Calculated properties

amorphous SiOCN with 11% H (modelled as Si40O40N18C10H14), reaction Si-O + NH3 → Si-NH2 + H-O of one molecule with one Si-O bond, at one 1.65 Å bond picked for a low transition state and for a low product, with the attacked Si bonded to 2 O and 2 N, and the leaving O to 2 Si at an angle of 134° to the bond; r2SCAN+rVV10 (remark: not checked against measurements; the glass is a bond-switching model); E(pre-reaction complex) − E(empty glass) − E(free molecule) -0.65 eV
reaction Si(SiH3)2(OH)-SiH3 + H2O (Si-Si cleavage, aqueous, Si cluster model), associative pathway in pure water, 4 extra explicit H2O; ωB97M-V/C-PCM//B3LYP-D4 (remark: this method missed its lab check); ΔG of the product complex vs. separated reactants (25 °C) -71.7 kJ mol⁻¹
the reaction CH3CH2CHC* → CH3CHCHC* + H* on Ru(10-15); harmonic transition-state theory on rev-vdW-DF2 (remark: this method missed its lab check on barriers); log10(kf/s⁻¹) at 200 °C 12.7; log10(kf/s⁻¹) at 300 °C 12.7; log10(kf/s⁻¹) at 400 °C 12.7; log10 of the reverse rate coefficient in s⁻¹ per surface site at 300 °C, for unit coverages of the reacting species 6.6
gaseous Mo(CO)2(PH3), name: dicarbonyl(phosphine)molybdenum; ωB97X-D3(BJ); zero-point vibrational energy (ZPVE) 1.232 eV
ordered Hf0.5Zr0.5O2 (space group Pc, no. 7), hydrogen–oxygen defect pair (H_i–O_i), polar o-phase, (001) planes stacked Hf/Zr/Hf/Zr, q = +1, O site with 2 × d(Zr–O) of 2.04–2.16 Å and 1 × d(Hf–O) of 2.13 Å; DFT (r2SCAN) (remark: such values missed their lab check, which had only other elements); initial-state Zr 3d BE shift vs. pristine bulk (one atom, 1.7 Å from defect center) 0.15 eV; initial-state Hf 4f BE shift vs. pristine bulk (one atom, 2.2 Å from defect center) 0.35 eV; initial-state Hf 4f BE shift vs. pristine bulk (one atom, 2.8 Å from defect center) 0.28 eV; initial-state Zr 3d BE shift vs. pristine bulk (one atom, 3.1 Å from defect center) 0.17 eV; initial-state Zr 3d BE shift vs. pristine bulk (one atom, 4.0 Å from defect center) 0.14 eV
Ti-terminated rock-salt TiN(111) / C54 TiSi2(001) junction, bottom first and top last, 7:3 matched surface cells, strain ε_max = 2.3%, close-packed directions offset by 18° from each crystal to the one above, unit cell with a shortest and c longest; r2SCAN + Landauer transport (remark: this method missed its lab check on sharp joins of pure metals; an idealized interface); specific resistance 1.67 fΩ m²; mode-averaged reflection probability of electrons injected from the bottom TiN electrode 74.5 %; average reflection probability of electrons arriving from the overlying TiSi2 38.5 %; G/A (Landauer) 0.3379 ×10¹⁵ S/m²
Mo(CO) adsorbed on the (110) facet of Mo3Si with Si as the terminating layer; r2SCAN+rVV10//rev-vdW-DF2 (remark: the same calculation in rev-vdW-DF2 missed its lab check); ΔE_form (ref. Mo(s), CH4(g), H2O(g), H2(g)) 2.48 eV
Rh (space group Fm-3m), Hf on Rh's site at the coherent twin boundary on (111); DFT (r2SCAN); Bader charge on Hf at the site closest to the fault plane 1.76 e; nearest-neighbor distance of Hf on the site nearest the fault plane 2.713 Å; Bader charge of Hf far from the fault 1.76 e; shortest interatomic distance to Hf at a site far from the fault 2.705 Å; relaxation volume far from the fault 5.6 Å3